First-principles data

Sr6As3P (Cm) was studied in HSE06 (remark: doubtful: it relaxed to a cell whose proportions differ from the given one's by over 8%), where its incompressibility equals 29 GPa. cadmium zinc sulfide (CdZnS₂) (R3m) was studied in r²SCAN+SOC, where its calculated VBM–CBM gap equals 1.77 eV. Within PBEsol, In2Al3As5 (Imm2) is found to have an electron effective mass m* of 0.07 m₀. C2F4 (P21/c) was studied in HSE06+D3 (remark: doubtful: two programs disagree under rVV10), where its V/N equals 12.9 Å³ per atom. Within SevenNet-0 (machine-learned potential), Co5In (P-62m) is found to have a heat of formation of 0.10 eV/atom. copper metavanadate (P1̄) (uniaxial strain ε = +1% along [001]) was studied in SCAN+rVV10, where its net magnetic moment μ equals 0.11 μB per atom. Within MACE-MPA-0+D3(BJ) (machine-learned potential), body-centered cubic sulfur hexafluoride (2 GPa) (remark: without LO-TO splitting) is found to have a maximum zone-center phonon frequency (no LO-TO splitting) of 810 1/cm. Be₃MgSeTe₃ (R3m) (uniaxial strain ε = -0.8% along [0001]) was studied in PBEsol, where its lowest zone-centre optic mode frequency (negative when imaginary) equals 34.12 1/cm. CdZn2HgSeTe3 (Cm) was studied in PET-OMAD-S (machine-learned potential), where its heat of formation equals -0.36 eV/atom. titanium niobium nitride (Ti₃NbN₄) (Pmm2) was studied in r2SCAN (remark: doubtful), where its heat of formation equals -1.54 eV/atom. Within r2SCAN, ScIrGa2 (Cmcm) (at 4.5 GPa) is found to have a longest Ir bond length in the first coordination shell of 2.927 Å and a volume change of -3.232 %. Within HSE06, LaMn₂AlGaGe (P4mm) (remark: doubtful: it relaxed to a cell whose proportions differ from the given one's by over 8%) is found to have a net magnetic moment μ of 1.49 μB per atom. Within PBEsol, AlB₅N₆ (P3m1) (5 GPa) is found to have a lowest zone-centre optic mode frequency (negative when imaginary) of 152.2 1/cm, a lattice thermal conductivity (κxx + κyy + κzz)/3 at 300 K of 250.1 W/(m K), a κph(300 K) perpendicular to the c axis of 326.8 W/(m K) and a mean κ_lat of the monoisotopic crystal at T = 300 K of 313.3 W/(m K). Within vdW-DF2, MgAg₂SiS₄ (I4̄2m) is found to have a V/N of 24.1 Å³ per atom. the Ba-Sr-Ca-Sn compound BaSr₃Ca₄Sn₄ (Pm) was studied in WC (remark: doubtful: it includes the strain energy of another functional's geometry), where its E_mix (ref. BaCaSn and SrCaSn, both Pnma) equals 2.155 meV atom⁻¹. the La-Ag-In compound LaAg₄In (F4̄3m) was studied in HSE06, where its V/N equals 21.4 Å³ per atom. Within rVV10, Au₂Br₃Cl (Pm) (8 GPa) is found to have a N(E) within ~0.2 eV of EF of 0.497 states/eV per atom. the Ba-Pd-Zn-Sn compound BaPdZn₂Sn (Imm2) (2 GPa) was studied in r2SCAN, where its V/N equals 22.7 Å³ per atom. AlInSi₂O₇ (C2) was studied in SevenNet-l3i5 (machine-learned potential), where its transverse acoustic velocity vT in polycrystalline form equals 3.867 km s⁻¹ and its Debye temperature ΘD from the average sound velocity equals 580.3 K. Within r2SCAN, LiNbO3-type ZnSnO3 (R3c) (+2% biaxial strain in the (11-20) plane) is found to have a lowest zone-centre optic mode frequency (negative when imaginary) of 99.62 1/cm, an average ε∞ of 4.408 and a static refractive index n(0) averaged over directions of 2.100. Ge₄S₇O (Cm) was studied in HSE06 (remark: doubtful: it includes the strain energy of another functional's geometry), where its heat of formation equals -0.32 eV/atom. SrGa₂Se₂Te₂ (Cccm) was studied in HISS (remark: without LO-TO splitting), where its maximum zone-center phonon frequency (no LO-TO splitting) equals 279 1/cm. LuScSe₂BrCl (Pmm2) (same cell size and shape as LuScS₂BrCl) was studied in r²SCAN+D3(BJ), where its lowest zone-centre optic mode frequency (negative when imaginary) equals 53.94 1/cm. V3Mo (Cmcm) was studied in PBEsol, where its bulk resistivity at room temperature equals 21.2 μΩ·cm.